- Rb2LiBiF6 (space group Fm-3m, no. 225): r²SCAN cell volume per atom 16.3 Å3/atom
- TiNbMoCu (space group Pmmm): BLYP density of states within about 0.4 eV of the Fermi energy 0.882 states/eV per atom
- Sc5Ga4 (space group C2/m, no. 12): GGA-PBEsol computed bandgap energy 0.00 eV
- CaTiIrAl (space group P4/nmm), -1% biaxial strain in the (110) plane: r²SCAN strain energy per atom 2.350 meV/atom, mean in-plane stress σ∥ (positive = tensile) -2.028 GPa
- FeSnPb (space group Ima2, no. 46), AFM, alternating (100) planes: GGA-PBEsol density of states within about 0.4 eV of the Fermi energy 1.122 states/eV per atom, largest local spin magnetic moment μ_spin 1.489 Bohr magnetons, total energy with respect to the ferromagnetically initialised solution 225.0 meV per Fe atom
- Ta5WCo6 (space group Immm), on the lattice of Ta5WMo6: HSEsol density of states within about 0.4 eV of the Fermi energy 0.370 states/eV per atom, spin polarization near EF 39.31 %, largest local spin magnetic moment μ_spin 2.001 Bohr magnetons
- Y2IrPd3 (space group R-3m, no. 166), at 12 GPa: HISS cell volume per atom 17.1 Å3/atom
- Hg2Zn2SSe3 (space group R3m, no. 160): PET-OMAD-S (machine-learned potential) lowest q = 0 optical phonon frequency ν_opt (minus sign if imaginary) 18.39 cm^-1
- Ir6GaAl5 (space group Cmmm, no. 65), cell parameters taken from Co6GaAl5: AM05 density of states within about 0.4 eV of the Fermi energy 0.234 states/eV per atom
- LiCuSe (space group P63/mmc, no. 194): GGA-PBEsol c33 38.07 GPa, c44 9.85 GPa, ν_VRH 0.348, polycrystalline P-wave velocity 3.833 km s⁻¹, S-wave velocity of the polycrystalline material 1.851 km s⁻¹, ΘD (elastic) 244.6 K
- Mg2Y3 (space group P4/mmm), at 6 GPa: optPBE-vdW (remark: doubtful) optical constant n at 589 nm 2.897, optical constant n at 193 nm 1.253
- CsAuSe2 (space group P4/mbm, no. 127), at 2 GPa: HSE06 computed bandgap energy 1.71 eV
- Ta8Co3NiAl12 (space group R-3m, no. 166), at 10 GPa: GGA-PBEsol density of states within about 0.4 eV of the Fermi energy 0.703 states/eV per atom
- Ta4AlPb (space group I422, no. 97): PET-OMAD-S (machine-learned potential) cell volume per atom 18.5 Å3/atom
- Y3NiAg2 (space group P4/mmm, no. 123): MACE-MPA-0 (machine-learned potential) formation energy from the elements -0.35 eV per atom
- CoNi4Ru2Al4 (space group P3m1, no. 156): HSE06 computed bandgap energy 0.00 eV